DFT results

crystal  symmetry  method  result
MgAu5Te  P4/mmm  r2SCAN  minimum Au–Au interatomic distance 2.88 Å; shortest Mg–Au bond length 2.88 Å; shortest Au–Te bond length 2.97 Å
CaB4O7  Pmn21  r²SCAN + SOC  r2SCAN E_g w/ SOC 7.11 eV
PuBa6O8  Fm-3m  r2SCAN  Pu spin moment magnitude (with SOC) 3.38 Bohr magnetons
Sc4In3Ga  P4/mmm  r2SCAN  bulk modulus 74 GPa